Simulation summary

[a learned potential, in random cells that it relaxed and DFT didn't] LiHo4Al3 [I4/mmm], pair: Al Li: chemical ordering energy from an ML potential on its own optimized structures, without DFT reoptimization = 19 meV atom⁻¹
[a learned potential, in random cells that it relaxed and DFT didn't] YPdAg2 [I4/mmm], pair: Ag Pd: chemical ordering energy from an ML potential on its own optimized structures, without DFT reoptimization = 40 meV atom⁻¹
[a learned potential, in random cells that it relaxed and DFT didn't] BaZn3Al2 [Cmcm], pair: Al Zn: chemical ordering energy from an ML potential on its own optimized structures, without DFT reoptimization = 16 meV atom⁻¹
[a learned potential, in random cells that it relaxed and DFT didn't] MgNiIr [Imma], pair: Ir Ni: chemical ordering energy from an ML potential on its own optimized structures, without DFT reoptimization = 15 meV atom⁻¹
[a learned potential, in random cells that it relaxed and DFT didn't] ordered Ba0.25Sr0.75O [Pm-3m], pair: Ba Sr: chemical ordering energy from an ML potential on its own optimized structures, without DFT reoptimization = -21 meV atom⁻¹